{"formula": "Si2N2O", "sg": "Cmc21", "case": "N on O's site next to O on N's site, in its lowest form at each charge", "xc": "HSE06", "remark": "not checked against measurements", "charge-state transition level (0/2-) referenced to the VBM [eV]": 5.00, "pressure coefficient of ε(0/-2) − EV [meV/GPa]": 5, "pressure coefficient of the energy separation from the (0/-2) level up to the CBM [meV/GPa]": 53}
{"formula": "polar orthorhombic (Pca21) Hf0.5Zr0.5O2 with uncompensated vacancies on 1.56% of the O sites", "case": "clamped to the polar phase's (111) plane at -2% biaxial strain, in its own lowest orientation, one quasi-random Hf16Zr16O63 cell", "xc": "r²SCAN+rVV10", "mean qB(Hf) [e]": 2.72, "mean qB(Zr) [e]": 2.61, "mean qB(O) [e]": -1.35}
{"formula": "the aqueous cleavage of the Si-F bond of Si(SiH3)3-F (a cluster model of silicon after a halogen's etch) by HO2⁻ (keeping its O-O bond)", "case": "3 further explicit waters, etchant at 1 mol/L, an alternative to the lowest path found, associative path", "xc": "ωB97M-V/C-PCM//B3LYP-D4", "remark": "this method missed its lab check; rough, as a constrained structure stands in for a saddle", "Gibbs energy of activation at 25 °C taken as the largest increase from the reactants or any preceding minimum [kJ mol⁻¹]": 39.3}
{"formula": "Fe at the coincidence interface of Ru(0001) with β-Si3N4(0001)", "case": "1 solute per 1.58 nm², 25:3 surface unit cell match, twist angle 30°, Si3N4 strain 2.6% and 2.6%", "xc": "RPBE", "remark": "the same calculation in r2SCAN missed its lab check; an idealized interface, with no sites tried inside the Si3N4; the fracture surfaces are metastable", "effect of solute on work of separation, per solute atom, Rice-Wang (positive = cohesion-enhancing, negative = embrittling), Ru-side fracture surface carrying the solute [eV]": 0.12}
{"formula": "α-cristobalite SiO2(101) with a single-silanol density of 4.9 nm⁻²", "case": "band of the Si-O stretch of OH bonded to Si (mixed with the motion of the slab's own bonds; the lower in wavenumber of 2 such; one mode per cell) at the reacting site before the step Al-O-H* + Hf(NMe2)4 → Al-O-Hf(NMe2)3* + HNMe2 (earlier: AlMe3 monomer binds at O-H and loses Me as CH4, then H2O replaces the grafted group's Me with OH, releasing CH4 (twice)), lateral cell size 1.6 nm²", "xc": "PBEsol", "remark": "such values missed their lab check in r2SCAN+rVV10", "wave number (harmonic) [cm-1]": 891}
{"formula": "short-circuited Rh(111)/Hf0.5Zr0.5O2(111)/Rh(111) capacitor with the film in the ferroelectric Pca2_1 phase", "case": "6 cation planes thick, ordered alloy, fcc Rh strained to fit the film, abrupt single-domain model, polarization counted from cubic fluorite, with 1/2 N added for each outermost cation at its top interface, polarized toward the top interface", "xc": "LDA on r²SCAN+rVV10 geometries", "remark": "not checked against measurements; includes any change in the interface's reconstruction", "energy relative to the stoichiometric interface (N2 reference at 0 K, uncorrected) [eV per N added]": -0.65}
{"formula": "wurtzite gallium nitride", "sg": "P6_3mc", "case": "Mn-for-Ga substitution adjacent to a P-for-N substitution (Mn_Ga–P_N), charge +2, C3v symmetry, local vibrational mode: the 2nd highest of 2, 2-fold degenerate, in a phonon gap", "xc": "HSE06 at r²SCAN's lattice", "remark": "its lab check passed, but had no case like this", "wave number within the harmonic approximation [cm-1]": 422}
{"formula": "diffusion of the interstitial B along the Σ5 (310)[001] symmetric tilt grain boundary in CsCl-type RuAl", "xc": "RPBE", "remark": "not checked against measurements", "defect segregation energy, E_seg, from the RuAl bulk to the boundary (negative for attraction) [eV]": -1.28}